DFT results

AlRu₂Nb (P4/mmm, No. 123)
functional: GGA-PBEsol
near-Fermi-level density of states (DOS, window half-width ≈ 0.2 eV): 0.312 states/eV per atom
mean magnitude of the group velocity on the Fermi surface: 4.402 10⁵ m/s
G_Hill: 119.3 GPa
Young's modulus E in the Hill approximation: 307.1 GPa
elastic constant C11: 398.3 GPa
elastic constant C12: 161.0 GPa

Cu₂TaZr (P6̄m2, No. 187)
functional: LDA (VWN)
near-Fermi-level density of states (DOS, window half-width ≈ 0.2 eV): 0.632 states/eV per atom

HfZrC (R3m, No. 160)
functional: GGA-PBEsol
near-Fermi-level density of states (DOS, window half-width ≈ 0.2 eV): 0.499 states/eV per atom
mean magnitude of the group velocity on the Fermi surface: 3.935 10⁵ m/s
G_Hill: 75.73 GPa
Young's modulus E in the Hill approximation: 191.8 GPa
elastic constant C11: 295.6 GPa
elastic constant C12: 68.80 GPa

Zr3Al (Pm-3m), at 4 GPa
functional: r²SCAN
near-Fermi-level density of states (DOS, window half-width ≈ 0.2 eV): 0.671 states/eV per atom
mean magnitude of the group velocity on the Fermi surface: 3.484 10⁵ m/s

rock-salt ZrC (Fm-3m)
functional: GGA-PBE
near-Fermi-level density of states (DOS, window half-width ≈ 0.2 eV): 0.151 states/eV per atom
mean magnitude of the group velocity on the Fermi surface: 5.640 10⁵ m/s
isotropically averaged Drude plasma energy: 3.173 eV
direction-averaged resistivity scaling figure of merit (ρ0λ): 31.30 10⁻¹⁶ Ω m²

scandium monoselenide (ScSe) (Fm3̄m, No. 225), with the lattice vectors of LaSe
functional: GGA-PBEsol
near-Fermi-level density of states (DOS, window half-width ≈ 0.2 eV): 1.058 states/eV per atom
mean magnitude of the group velocity on the Fermi surface: 4.127 10⁵ m/s
isotropically averaged Drude plasma energy: 4.401 eV
direction-averaged resistivity scaling figure of merit (ρ0λ): 11.67 10⁻¹⁶ Ω m²

CuRhMo₂ (P4mm, No. 99)
functional: r²SCAN
near-Fermi-level density of states (DOS, window half-width ≈ 0.2 eV): 1.171 states/eV per atom
mean magnitude of the group velocity on the Fermi surface: 2.373 10⁵ m/s

AlNiRuTi (P4mm, No. 99)
functional: GGA-PBEsol
near-Fermi-level density of states (DOS, window half-width ≈ 0.2 eV): 0.359 states/eV per atom
mean magnitude of the group velocity on the Fermi surface: 3.973 10⁵ m/s
G_Hill: 97.26 GPa
Young's modulus E in the Hill approximation: 251.0 GPa
elastic constant C11: 320.3 GPa
elastic constant C12: 154.5 GPa

InCu (P4/nmm)
functional: r²SCAN
near-Fermi-level density of states (DOS, window half-width ≈ 0.2 eV): 0.368 states/eV per atom
mean magnitude of the group velocity on the Fermi surface: 11.69 10⁵ m/s

Al₅Cu (P4/mmm, No. 123)
functional: GGA-PBEsol
near-Fermi-level density of states (DOS, window half-width ≈ 0.2 eV): 0.399 states/eV per atom

WHfN (P3m1, No. 156)
functional: GGA-PBE
near-Fermi-level density of states (DOS, window half-width ≈ 0.2 eV): 0.298 states/eV per atom
mean magnitude of the group velocity on the Fermi surface: 6.444 10⁵ m/s

Heusler LiPd2Ge (Fm-3m), -2% uniaxial strain along [001]
functional: LDA
near-Fermi-level density of states (DOS, window half-width ≈ 0.2 eV): 0.460 states/eV per atom
mean magnitude of the group velocity on the Fermi surface: 6.840 10⁵ m/s

AlNiRuMo (P4mm, No. 99)
functional: AM05
near-Fermi-level density of states (DOS, window half-width ≈ 0.2 eV): 0.732 states/eV per atom
mean magnitude of the group velocity on the Fermi surface: 3.700 10⁵ m/s

CuAl (P3m1, No. 156)
functional: r²SCAN
near-Fermi-level density of states (DOS, window half-width ≈ 0.2 eV): 0.270 states/eV per atom
mean magnitude of the group velocity on the Fermi surface: 7.869 10⁵ m/s
isotropically averaged Drude plasma energy: 6.813 eV
ħω_p,ab: 6.826 eV
Drude plasma energy ħω_p along the c axis: 6.788 eV
direction-averaged resistivity scaling figure of merit (ρ0λ): 10.82 10⁻¹⁶ Ω m²

B2 YZn (Pm-3m), +3% uniaxial strain along [001], other dimensions held
functional: LDA
near-Fermi-level density of states (DOS, window half-width ≈ 0.2 eV): 1.167 states/eV per atom
mean magnitude of the group velocity on the Fermi surface: 2.778 10⁵ m/s
energy difference ΔE with respect to the unstrained lattice: 4.592 meV per atom
applied uniaxial stress (σ > 0 for tension): 2.844 GPa

dicalcium nitride (Ca₂N) (R3̄m, No. 166)
functional: LDA
near-Fermi-level density of states (DOS, window half-width ≈ 0.2 eV): 0.299 states/eV per atom
mean magnitude of the group velocity on the Fermi surface: 4.553 10⁵ m/s

A15 SnV₃
functional: WC
near-Fermi-level density of states (DOS, window half-width ≈ 0.2 eV): 1.464 states/eV per atom

Ti₂CS MAX phase, -2% equibiaxial strain in (0001)
functional: r²SCAN
near-Fermi-level density of states (DOS, window half-width ≈ 0.2 eV): 0.225 states/eV per atom
energy difference ΔE with respect to the unstrained lattice: 12.70 meV per atom
average in-plane normal stress (+ tensile, − compressive): -8.437 GPa

AlNb (I4₁/amd, No. 141)
functional: GGA-PBEsol
near-Fermi-level density of states (DOS, window half-width ≈ 0.2 eV): 0.547 states/eV per atom
mean magnitude of the group velocity on the Fermi surface: 4.373 10⁵ m/s
isotropically averaged Drude plasma energy: 4.246 eV
ħω_p,ab: 3.581 eV
Drude plasma energy ħω_p along the c axis: 5.333 eV
direction-averaged resistivity scaling figure of merit (ρ0λ): 13.27 10⁻¹⁶ Ω m²

rock-salt niobium monocarbide (Fm3̄m, No. 225), under an applied pressure of 4 GPa
functional: LDA
near-Fermi-level density of states (DOS, window half-width ≈ 0.2 eV): 0.357 states/eV per atom
mean magnitude of the group velocity on the Fermi surface: 8.245 10⁵ m/s

AuLuGe (P6₃mc, No. 186), under an applied pressure of 12 GPa
functional: RPBE
near-Fermi-level density of states (DOS, window half-width ≈ 0.2 eV): 0.136 states/eV per atom

LiCu2P2 (I4/mmm)
functional: r²SCAN
near-Fermi-level density of states (DOS, window half-width ≈ 0.2 eV): 0.185 states/eV per atom
isotropically averaged Drude plasma energy: 4.903 eV
ħω_p,ab: 4.840 eV
Drude plasma energy ħω_p along the c axis: 5.027 eV
direction-averaged resistivity scaling figure of merit (ρ0λ): 17.21 10⁻¹⁶ Ω m²
in-plane ρλ product: 17.57 10⁻¹⁶ Ω m²

C15 Rh₂Lu
functional: GGA-PBEsol
near-Fermi-level density of states (DOS, window half-width ≈ 0.2 eV): 0.576 states/eV per atom
G_Hill: 80.19 GPa
Young's modulus E in the Hill approximation: 210.1 GPa
elastic constant C11: 262.0 GPa
elastic constant C12: 145.4 GPa
elastic constant C44: 99.30 GPa

bcc sodium, [110]–[001] shear strain: +3.38%
functional: LDA
near-Fermi-level density of states (DOS, window half-width ≈ 0.2 eV): 0.457 states/eV per atom
mean magnitude of the group velocity on the Fermi surface: 10.77 10⁵ m/s
isotropically averaged Drude plasma energy: 6.055 eV
direction-averaged resistivity scaling figure of merit (ρ0λ): 13.93 10⁻¹⁶ Ω m²
lab value: unstrained Na (Im-3m): plasma energy = 5.91 eV (from optical plasma edge, core polarisation neglected)